{"formula": "LiNaTe (100)", "sg": "P4/nmm, no. 129", "case": "6.7-Å-thick slab", "xc": "WC", "remark": "doubtful: it includes the strain energy of another functional's geometry", "surface energy [J/m²]": 0.44}
{"formula": "CoCrVTa", "sg": "I4/mmm, no. 139", "xc": "r²SCAN", "remark": "doubtful", "net magnetic moment [μB per atom]": 0.27}
{"formula": "Pd2Si (dipalladium silicide)", "sg": "P31m, no. 157", "case": "Fe_Pd center (11-fold site), substituted fraction x = 1/18", "xc": "GGA-PBEsol", "lattice constant a [Å]": 6.436, "lattice constant c [Å]": 3.463, "mean distance from the doped site to its 11 nearest neighbours [Å]": 2.705, "change in volume per atom [%]": -0.516}
{"formula": "YLiS2", "sg": "I41/amd, no. 141", "xc": "HSE06", "calculated smallest direct gap [eV]": 2.940}
{"formula": "Cu3AsS4", "sg": "P-43m, no. 215", "case": "P_As center, substituted fraction x = 1/4", "xc": "GGA-PBEsol", "density of states within about 0.4 eV of the Fermi level [states/eV per atom]": 0.390}
{"formula": "CdK2SbH (010)", "sg": "P21/m, no. 11", "case": "7.2-Å-thick slab", "xc": "HSE06", "distance between the film's outermost nuclei [Å]": 5.904, "shortest distance between two atoms [Å]": 1.837}
{"formula": "Cd2RaSb2 (11-20)", "sg": "P-3m1, no. 164", "case": "12.0-Å-thick slab", "xc": "r²SCAN", "ionization potential [eV]": 3.79}
{"formula": "Fe5CoNi4", "case": "(110) film, about 8 Å thick ({310} on the underlying tetragonal axes), with Pt for the outermost Fe", "xc": "PBEsol+DMFT", "largest lasting moment of a d shell in the paramagnet [μB]": 2.592, "largest instantaneous moment of a d shell [μB]": 2.801}
{"formula": "Fe5AgGe2", "sg": "P-4m2", "case": "middle pair", "xc": "r²SCAN", "density of states within about 0.4 eV of the Fermi level [states/eV per atom]": 0.518, "spin polarisation near the Fermi level [%]": -36.81, "net spin moment of the cell [μB]": 26.43, "largest spin moment on one atom [μB]": 2.870}
{"formula": "PtCoSe4", "case": "Al_Co center in a sheet, substituted fraction x = 1/6", "xc": "r²SCAN", "density of states within about 0.4 eV of the Fermi level [states/eV per atom]": 0.713}
{"formula": "HfIn2Se3", "sg": "P21/m, no. 11", "case": "two-dimensional structure, 1-layer slab", "xc": "rVV10", "ionization potential [eV]": 4.28}
{"formula": "TiNa2TeO6", "sg": "R-3, no. 148", "xc": "r²SCAN", "hole mass (harmonic mean over directions) [m_e]": 2.358}
{"formula": "Pt6Na6K6SbTe11", "sg": "Cm, no. 8", "xc": "r²SCAN+rVV10", "largest spin moment on one atom [μB]": 0.242}
{"formula": "AuPtCa4", "case": "slab model of the (101) surface, ≈12-Å-thick layer, film plane {111} in the underlying cubic frame, outermost Ca exchanged for Y", "xc": "HSEsol+SOC", "calculated band gap [eV]": 0.00}
{"formula": "GaAg6Au5", "case": "slab model of the (001) surface, ~12 Å slab cut parallel to the {110} planes of the tetragonal parent structure", "xc": "HSE06", "calculated band gap [eV]": 0.00}
{"formula": "CuAl2O4 (copper(II) aluminate)", "sg": "I41/amd, no. 141", "case": "Mn_Cu center, substituted fraction x = 1/4", "xc": "r²SCAN", "density of states within about 0.4 eV of the Fermi level [states/eV per atom]": 0.421, "spin polarisation near the Fermi level [%]": -39.60, "net spin moment of the cell [μB]": 6.924, "largest spin moment on one atom [μB]": 4.087}
{"formula": "BaP2O4H4", "sg": "Ccce, no. 68", "case": "neutral Va_H center, supercell size: 44 atoms, reference: pure elements", "xc": "r²SCAN+D3(BJ)", "formation energy [eV]": 1.52}
{"formula": "MgHg2Zn2Se5", "sg": "I-4m2", "xc": "GGA-PBEsol", "remark": "without LO-TO splitting", "highest zone-center phonon frequency [cm⁻¹]": 309}
{"formula": "MnCoGe", "sg": "P63/mmc", "case": "(11-20) surface, 4.0 Å film", "xc": "GGA-PBEsol", "net magnetic moment [μB per atom]": 1.18}
{"formula": "CuYSi (11-20)", "sg": "P-6m2, no. 187", "case": "8.1-Å-thick slab", "xc": "r²SCAN", "work function [eV]": 3.85}
{"formula": "CaZnSbH", "sg": "R-3m", "case": "(11-20) surface, 8.6 Å film", "xc": "optB88-vdW", "calculated band gap [eV]": 1.41}
{"formula": "CuHfGe2 (100)", "sg": "P4/nmm, no. 129", "case": "3.8-Å-thick slab", "xc": "GGA-PBEsol", "density of states within about 0.2 eV of the Fermi level [states/eV per atom]": 0.398}
{"formula": "Ir (iridium)", "sg": "C2/m, no. 12", "case": "neutral Va_Ir center (site 1 of 2), supercell size: 27 atoms, reference: pure elements", "xc": "GGA-PBEsol", "formation energy [eV]": 1.99}
{"formula": "B3N2P", "sg": "C222, no. 21", "case": "O_N center (site 3 of 3), substituted fraction x = 1/8", "xc": "TASK", "net spin moment of the cell [μB]": 0.997, "largest spin moment on one atom [μB]": 0.207}